Q: What does RPBE give for the (110) surface of B1 scandium(III) nitride (8.0 Å film)?
A: The density of states within about 0.2 eV of the Fermi level is 0.103 states/eV per atom.

Task: estimate the AM05 result for Fe3CoPdNi in Amm2.
Answer: density of states within about 0.2 eV of the Fermi level 0.864 states/eV per atom, spin polarisation near the Fermi level -54.84 % and largest spin moment on one atom 2.716 μB

Q: What does DFT-PBEsol give for the (111) surface of L12 FeNi3 in Pm-3m (8.1 Å film)?
A: The density of states within about 0.2 eV of the Fermi level is 0.850 states/eV per atom and the largest spin moment on one atom is 2.900 μB.

Task: estimate the DFT-r2SCAN result for the (010) surface of VCoSi in Pnma (5.3 Å film).
Answer: density of states within about 0.2 eV of the Fermi level 1.342 states/eV per atom